HSE06 gives a Si dopant on a P site in anti-bixbyite magnesium phosphide (site 8a at 0 0 0) a transition level above valence band (+3/0) of 0.54 eV, a transition level below conduction band (+3/0) of 1.70 eV, a transition level above valence band (0/-1) of 0.89 eV and a transition level below conduction band (0/-1) of 1.35 eV.

HSE06 gives a N vacancy defect in orthorhombic BeGeN2 (Pna2_1) (site 4a at 0.07 0.12 0.37) (remark: further charges may be stable) a transition level above valence band (+1/0) of 3.17 eV, a transition level below conduction band (+1/0) of 1.85 eV, a transition level above valence band (0/-1) of 3.78 eV and a transition level below conduction band (0/-1) of 1.24 eV.

DD-RSH-CAM gives a H vacancy defect in monoclinic KB21H18 (C2) (site 4c at 0.24 0.78 0.23) a transition level above valence band (+1/0) of 3.85 eV, a transition level below conduction band (+1/0) of 3.15 eV, a transition level above valence band (0/-1) of 4.82 eV and a transition level below conduction band (0/-1) of 2.18 eV.

PBE0 predicts that the complex formed by a Ge dopant on a La site and an O interstitial in hexagonal lanthanum oxide (remark: the host may rearrange around Ge_La–O_i(-3); some electrons of Ge_La–O_i(-5) may be the host's own; the host may rearrange around Ge_La–O_i(-5)) has a transition level above valence band (-3/-5) of 5.24 eV.

HSE06 gives a N dopant on an O site in orthorhombic pentalithium aluminate (Pbca) (site 8c at 0.01 0.51 0.75) a transition level above valence band (+1/0) of 1.45 eV, a transition level below conduction band (+1/0) of 5.18 eV, a transition level above valence band (0/-1) of 3.25 eV and a transition level below conduction band (0/-1) of 3.38 eV.

r2SCAN with HSE06 band edges predicts that an Al dopant on a Mg site in monoclinic magnesium germanium nitride (Cm) (site 2a at 0 0 0) has a transition level above valence band (+1/0) of 2.72 eV and a transition level below conduction band (+1/0) of 0.04 eV.

r2SCAN with HSE06 band edges predicts that a Si dopant on a N site in hexagonal magnesium cyanamide (P6_3/mmc) (remark: further charges may be stable) has a transition level above valence band (+3/+1) of 1.42 eV, a transition level below conduction band (+3/+1) of 3.55 eV, a transition level above valence band (0/-1) of 3.32 eV and a transition level below conduction band (0/-1) of 1.65 eV.

HSE06 gives a F dopant on a S site in wurtzite-stannite HgCu2GeS4 (site 4b at 0.23 0.84 0.14) a transition level above valence band (+1/0) of 1.18 eV and a transition level below conduction band (+1/0) of 0.01 eV.

r2SCAN with HSE06 band edges predicts that antisite Br on the O sublattice in tetragonal Bi2TbO4Br (P4/mmm) (remark: 4f levels left out) has a transition level above valence band (+1/0) of 2.27 eV and a transition level below conduction band (+1/0) of 0.01 eV.

DD-RSH-CAM gives a Li dopant on a Ca site in β-Al2Ca3N4 (site 4e at 0 0.1 0.25) a transition level above valence band (0/-1) of 0.76 eV and a transition level below conduction band (0/-1) of 3.74 eV.

HSE06 gives a La dopant on a Sr site in monoclinic Bi2Sr2O2S3 (C2/m) a transition level above valence band (+1/-1) of 1.84 eV and a transition level below conduction band (+1/-1) of 0.23 eV.

r2SCAN with HSE06 band edges gives interstitial H in Li2Mg2(SO4)3 (Pbcn) a transition level above valence band (+1/-1) of 4.20 eV and a transition level below conduction band (+1/-1) of 3.57 eV.

HSE06 gives an Y vacancy defect in cubic barium yttrium tantalate (Fm-3m) (remark: The perfect crystal gains by a distortion that a defect or a carrier set off in another calculation, so it is probably unstable at 0 K, and these numbers are for the undistorted form) a transition level above valence band (+3/+2) of 1.24 eV and a transition level below conduction band (+3/+2) of 3.72 eV.

DD-RSH-CAM predicts that antisite Te on the Zn sublattice in tetragonal cadmium zinc telluride CdZnTe2 (I-42d) (remark: further charges may be stable) has a transition level above valence band (+2/+1) of 0.34 eV, a transition level below conduction band (+2/+1) of 1.96 eV, a transition level above valence band (+1/0) of 0.64 eV, a transition level below conduction band (+1/0) of 1.66 eV, a transition level above valence band (0/-2) of 1.65 eV and a transition level below conduction band (0/-2) of 0.66 eV.

HSE06 gives a Mg dopant on a Cu site in monoclinic HgCu2SiTe3Se (Cm) a transition level above valence band (+1/0) of 0.70 eV and a transition level below conduction band (+1/0) of 0.00 eV.

HSE06 predicts that a W dopant on an As site in rooseveltite (bismuth arsenate) has a transition level above valence band (+1/-1) of 3.17 eV and a transition level below conduction band (+1/-1) of 1.65 eV.

r2SCAN with HSE06 band edges predicts that a La dopant on a Hg site in orthorhombic mercury zinc sulfide HgZnS2 (Pmn2_1) has a transition level above valence band (+1/0) of 1.48 eV and a transition level below conduction band (+1/0) of 0.01 eV.

HSE06 predicts that a N dopant on an O site in orthorhombic Bi2O6Se (Ccce) (site 16i at 0.16 0.18 0.41) (remark: further charges may be stable) has a transition level above valence band (+3/-1) of 1.95 eV and a transition level below conduction band (+3/-1) of 1.58 eV.

r2SCAN+rVV10 with HSE06 band edges predicts that a Nb dopant on a Te site in cubic cesium tellurium iodide (Fm-3m) has a transition level above valence band (+1/0) of 0.80 eV and a transition level below conduction band (+1/0) of 0.97 eV.

HSE06 predicts that the complex formed by a C dopant on an O site and interstitial Cu in monoclinic hafnium oxide (remark: C_O–Cu_i(+5) may not be converged; the host may rearrange around C_O–Cu_i(+4); a level of C_O–Cu_i may be missing) has a transition level above valence band (+5/+4) of 2.48 eV and a transition level below conduction band (+5/+4) of 3.20 eV.

r2SCAN+rVV10 with HSE06 band edges predicts that a Hf dopant on a Ge site in alpha-germanium telluride (remark: further charges may be stable) has a transition level above valence band (+2/+1) of 0.72 eV and a transition level below conduction band (+2/+1) of 0.00 eV.

HSE06 predicts that S vacancy in Ag2Al2Te3S (C2) has a transition level above valence band (+2/0) of 0.36 eV, a transition level below conduction band (+2/0) of 1.80 eV, a transition level above valence band (0/-1) of 1.61 eV, a transition level below conduction band (0/-1) of 0.54 eV, a transition level above valence band (-1/-2) of 2.00 eV and a transition level below conduction band (-1/-2) of 0.16 eV.

DD-RSH-CAM gives a Li dopant on a Zn site in orthorhombic barium calcium zinc phosphide BaCaZnP2 (Cmc2_1) a transition level above valence band (0/-1) of 0.03 eV and a transition level below conduction band (0/-1) of 1.24 eV.

r2SCAN+rVV10 with HSE06 band edges predicts that a F dopant on a Se site in hexagonal cadmium selenide (P6_3mc) (site 2b at 1/3 2/3 0.44) has a transition level above valence band (+1/0) of 1.54 eV and a transition level below conduction band (+1/0) of 0.02 eV.

r2SCAN with HSE06 band edges predicts that Si on B's site in zinc-blende BP (F-43m) (remark: further charges may be stable) has a transition level above valence band (+1/0) of 1.91 eV and a transition level below conduction band (+1/0) of 0.05 eV.

DD-RSH-CAM predicts that an O vacancy defect in beta-lithium phosphate (Pmn2_1) (site 2a at 0 0.82 0.83) (remark: further charges may be stable) has a transition level above valence band (+2/+1) of 4.77 eV, a transition level below conduction band (+2/+1) of 6.17 eV, a transition level above valence band (+1/0) of 4.84 eV and a transition level below conduction band (+1/0) of 6.10 eV.

DD-RSH-CAM predicts that W on Zn's site in ZnWO3F2 (Cmcm) (remark: further charges may be stable) has a transition level above valence band (+4/+3) of 3.40 eV, a transition level below conduction band (+4/+3) of 3.41 eV, a transition level above valence band (+3/+2) of 4.32 eV, a transition level below conduction band (+3/+2) of 2.48 eV, a transition level above valence band (+2/+1) of 4.63 eV and a transition level below conduction band (+2/+1) of 2.18 eV.

DD-RSH-CAM gives a Cl dopant on an O site in tetragonal Sr3GeO5 (P4/ncc) (site 4c at 0.25 0.25 0.21) a transition level above valence band (+1/-1) of 5.57 eV and a transition level below conduction band (+1/-1) of 0.74 eV.

r2SCAN with HSE06 band edges predicts that a Mg dopant on an Al site in α-cuprous aluminum tetrachloride (remark: further charges may be stable) has a transition level above valence band (0/-1) of 1.44 eV and a transition level below conduction band (0/-1) of 3.05 eV.

r2SCAN+rVV10 with HSE06 band edges predicts that a Cl dopant on a Se site in tetragonal barium triselenide (P-42_1m) (site 4e at 0.19 0.69 0.48) has a transition level above valence band (0/-1) of 1.06 eV and a transition level below conduction band (0/-1) of 0.85 eV.

DD-RSH-CAM gives interstitial H in triclinic indium tin oxide In4Sn3O12 (P1) a transition level above valence band (+1/0) of 3.76 eV and a transition level below conduction band (+1/0) of 0.00 eV.

r2SCAN with HSE06 band edges predicts that B vacancy in PKU-5 (Al4B6O15) (site 9b at 0.18 0.04 0.31) has a transition level above valence band (-1/-2) of 3.57 eV, a transition level below conduction band (-1/-2) of 4.19 eV, a transition level above valence band (-2/-3) of 4.54 eV and a transition level below conduction band (-2/-3) of 3.23 eV.